ZrNbN₂ [R-3m]
functional: PBEsol
ΔHf: -1.60 eV per atom

Hf₄Zr₂CP₅ [Cm]
functional: MACE-MPA-0 (machine-learned potential)
ΔHf: -1.22 eV per atom

InGaSbAs [R3m]
functional: SevenNet-0 (machine-learned potential)
ΔHf: -0.18 eV per atom

ordered TaTe₀.₂₅Se₁.₇₅ [P3m1]
functional: PBE+D3(BJ)
ΔHf: -0.75 eV per atom

LiSbS₂ [R-3m]
functional: r2SCAN+D3(BJ)
ΔHf: -0.82 eV per atom

YScN2 [P4/mmm]
functional: PBEsol
ΔHf: -1.91 eV per atom

LiNbO3-type MgSiO₃
functional: SevenNet-0 (machine-learned potential)
ΔHf: -2.62 eV per atom
experiment: MgSiO3 (enstatite, Pbca): formation enthalpy -1545 kJ/mol (298 K)

B2NP [R3m]
functional: PBE
ΔHf: -0.26 eV per atom

Y₅ScTa₂O₁₄ [C2/m]
functional: PBE
remark: doubtful: it includes the strain energy of another functional's geometry
ΔHf: -3.33 eV per atom

rock-salt GeSe
functional: SCAN
ΔHf: -0.17 eV per atom
experiment: GeSe (Pnma): formation enthalpy -50.3 kJ/mol (298.15 K)

MgSiP₂ [Pna2₁]
functional: revTPSS
remark: doubtful: it includes the strain energy of another functional's geometry
ΔHf: -0.45 eV per atom

LuNi₂Si₂ [I4/mmm]
functional: PBEsol
ΔHf: -0.89 eV per atom